Computed values

compound; space group; system; functional; remark; result
hafnium disulphide; I4/m, no. 87; on the lattice of TiS2; r²SCAN; -; "mean nearest-neighbour (NN) spacing 2.452 Å; ⟨dNN⟩ (Hf site, 6-fold coordination) 2.473 Å"
CdHg₃ZnSe₅; Imm2, no. 44; at 4 GPa; r²SCAN; without LO-TO splitting; maximum zone-center phonon frequency (no LO-TO splitting) 221 cm^-1
AgPbTeF; P4/nmm, no. 129; at 3 GPa; r2SCANh; -; calculated direct band gap 2.335 eV
Co₁₀TiAl; Imm2, no. 44; -; GAM; doubtful; formation energy from the elements -0.04 eV per atom
MoRuNi₂; Pmm2, no. 25; -; r²SCAN; -; "average DOS within approximately ±0.2 eV of the Fermi level 0.939 states/eV per atom; avg. Fermi velocity vF 2.748 10⁵ m/s; orientationally averaged unscreened plasma frequency 4.631 eV; mean ρ0 × λ over crystal directions 8.196 10⁻¹⁶ Ω m²"
Gd₃ZrO; P4̄m2, no. 115; -3% uniaxial strain along [001]; GGA-PBEsol; -; magnetization M 0.00 μB/atom
Rb₅InC₂O₆F₂; Pm, no. 6; -; r²SCAN; -; atomic volume 18.8 A^3/atom
L12 TaRh₃; Pm3̄m, no. 221; -2.4% uniaxial strain along [110]; GGA-PBEsol; -; "average DOS within approximately ±0.2 eV of the Fermi level 0.516 states/eV per atom; avg. Fermi velocity vF 5.406 10⁵ m/s; strain energy 12.86 meV atom⁻¹; uniaxial stress σ (positive in tension) -12.24 GPa"
CaMgPt₂Al; I4̄m2, no. 119; -; r²SCAN; -; electron-phonon resistivity at 300 K 9.6 μΩ-cm
SnPbGe₄; Imm2, no. 44; +4.5% shear strain between [010] and [100]; PET-OMAD-S (machine-learned potential); -; lowest zone-center optical phonon frequency (negative if imaginary) 32.64 cm^-1
CaBi₂SnO₆; R3, no. 146; -; HSE; -; bulk modulus B 60 GPa
Rb3GaP2O8; C2/m; -; r²SCAN; -; formation energy from the elements -2.36 eV per atom